antifluorite Br₆IrK₂ by TPSS => density of electronic states g(E) within roughly 0.2 eV on either side of the Fermi level 0.889 states/eV per atom
Au2InBi2 [P63/mmc], at 4 GPa by r2SCAN => density of electronic states g(E) within roughly 0.2 eV on either side of the Fermi level 0.328 states/eV per atom
U3Si [I4/mcm], +2.4% biaxial strain in the (100) plane by HISS (remark: doubtful: the average over energy may be far from the value at the Fermi level itself, and can even change the other way) => density of electronic states g(E) within roughly 0.2 eV on either side of the Fermi level 0.827 states/eV per atom
rutile O₂Ta, -1.2% biaxial strain in the (110) plane by optB88-vdW => density of electronic states g(E) within roughly 0.2 eV on either side of the Fermi level 0.365 states/eV per atom
NbCu4 [I4/m] by HSE06 => density of electronic states g(E) within roughly 0.2 eV on either side of the Fermi level 0.507 states/eV per atom
Cl₃Mo [Pm3̄m] by SCAN => density of electronic states g(E) within roughly 0.2 eV on either side of the Fermi level 1.147 states/eV per atom, ⟨v_F⟩ 3.615 10⁵ m/s
Co₄NiPd [P3m1] by SCAN+rVV10 => density of electronic states g(E) within roughly 0.2 eV on either side of the Fermi level 0.685 states/eV per atom, spin polarization around the Fermi energy -58.66 %, maximum site-projected spin moment 1.954 μB
CrCo4Rh2Pd [P-4m2], on the lattice of CrIr4Rh2Pd by PBEsol (remark: doubtful) => density of electronic states g(E) within roughly 0.2 eV on either side of the Fermi level 1.376 states/eV per atom, spin polarization around the Fermi energy -62.66 %, maximum site-projected spin moment 2.385 μB
Ni₅Pt₃ [P4/mmm] by WC => density of electronic states g(E) within roughly 0.2 eV on either side of the Fermi level 1.568 states/eV per atom, spin polarization around the Fermi energy -58.35 %, maximum site-projected spin moment 0.705 μB, MAE per atom (> 0 for easy axis) 0.351 meV atom⁻¹, MAE per unit volume (positive for easy-axis anisotropy) 4.588 MJ/m³, orbital part of the moment on the most strongly magnetic element 0.038 μB
F₆NiSb [R3̄] by SCAN => density of electronic states g(E) within roughly 0.2 eV on either side of the Fermi level 0.185 states/eV per atom, spin polarization around the Fermi energy -81.73 %, maximum site-projected spin moment 1.690 μB
TeTi₇ [Fm3̄m], at 6 GPa by LDA (VWN) => density of electronic states g(E) within roughly 0.2 eV on either side of the Fermi level 1.336 states/eV per atom
Au5Al [P4/mmm], -0.8% biaxial strain in the (001) plane by MS0 => density of electronic states g(E) within roughly 0.2 eV on either side of the Fermi level 0.267 states/eV per atom, average in-plane stress (tensile positive) -1.321 GPa
MoVS4 [R3m] by LDA => density of electronic states g(E) within roughly 0.2 eV on either side of the Fermi level 0.531 states/eV per atom
In₃Rh₄Y₂ [P3̄m1] by PBEsol => density of electronic states g(E) within roughly 0.2 eV on either side of the Fermi level 0.298 states/eV per atom
Cd₄Sb₂Te [I4/mmm] by PBEsol => density of electronic states g(E) within roughly 0.2 eV on either side of the Fermi level 0.631 states/eV per atom
SbSc₄Te₃ [Pmm2] by HISS (remark: doubtful: the k-mesh, or the interpolation on it, may be too coarse) => density of electronic states g(E) within roughly 0.2 eV on either side of the Fermi level 0.322 states/eV per atom
Mn₃NbTi₂ [P4/mmm] by PBEsol => density of electronic states g(E) within roughly 0.2 eV on either side of the Fermi level 0.878 states/eV per atom
Hf3Mn2Ag [P4/mmm], at 5 GPa by r2SCAN => density of electronic states g(E) within roughly 0.2 eV on either side of the Fermi level 0.610 states/eV per atom
Ir₄NiRh₅ [P4/mmm], -1% uniaxial strain along [001] by r2SCAN => density of electronic states g(E) within roughly 0.2 eV on either side of the Fermi level 1.184 states/eV per atom, strain energy per atom 1.334 meV atom⁻¹, axial stress under uniaxial loading (tensile positive) -3.201 GPa
AlGe₄La₂Li₃ [P4̄m2] by PBEsol+D3 => density of electronic states g(E) within roughly 0.2 eV on either side of the Fermi level 0.127 states/eV per atom
AlBa₂Co [R3m] by HSE06 => density of electronic states g(E) within roughly 0.2 eV on either side of the Fermi level 0.885 states/eV per atom, ⟨v_F⟩ 2.724 10⁵ m/s, C11 25.42 GPa, C12 29.38 GPa, C13 4.96 GPa, C33 23.55 GPa
AgAuNiPd₃ [P6̄m2] by LDA => density of electronic states g(E) within roughly 0.2 eV on either side of the Fermi level 1.571 states/eV per atom, spin polarization around the Fermi energy -53.84 %, maximum site-projected spin moment 0.654 μB
MgLaPd [P-62m] by optPBE-vdW => density of electronic states g(E) within roughly 0.2 eV on either side of the Fermi level 0.763 states/eV per atom
SSn₅Te₄ [Imm2], on the lattice of Ge5STe4 by r2SCAN+rVV10 => density of electronic states g(E) within roughly 0.2 eV on either side of the Fermi level 0.160 states/eV per atom
Au₂CdZn [P4/mmm], started as P4/mmm by PBEsol+D3(BJ) => density of electronic states g(E) within roughly 0.2 eV on either side of the Fermi level 0.230 states/eV per atom, ⟨v_F⟩ 13.33 10⁵ m/s
Zr3IrPdIn3 [P-6] by MS-B86bl => density of electronic states g(E) within roughly 0.2 eV on either side of the Fermi level 0.419 states/eV per atom
Ag₂PdSn [P2₁/m], +1.5% shear strain between [010] and [100] by r2SCAN => density of electronic states g(E) within roughly 0.2 eV on either side of the Fermi level 0.334 states/eV per atom, strain energy per atom 0.106 meV atom⁻¹, shear stress σ_s 0.148 GPa
LuPd4 [I4/m] by HSE03 => density of electronic states g(E) within roughly 0.2 eV on either side of the Fermi level 0.310 states/eV per atom
NiPtSi₄Zr₂ [Pm], +3% biaxial strain in the (100) plane by PBEsol => density of electronic states g(E) within roughly 0.2 eV on either side of the Fermi level 0.538 states/eV per atom, strain energy per atom 17.85 meV atom⁻¹, average in-plane stress (tensile positive) 5.991 GPa
IrMo₆Rh [Pm3̄] by MGGAC => density of electronic states g(E) within roughly 0.2 eV on either side of the Fermi level 1.227 states/eV per atom
CuGeHfSi [P4/nmm] by r2SCAN => density of electronic states g(E) within roughly 0.2 eV on either side of the Fermi level 0.371 states/eV per atom
PtRu₉ [P6̄m2], at 10 GPa by r2SCAN => density of electronic states g(E) within roughly 0.2 eV on either side of the Fermi level 0.816 states/eV per atom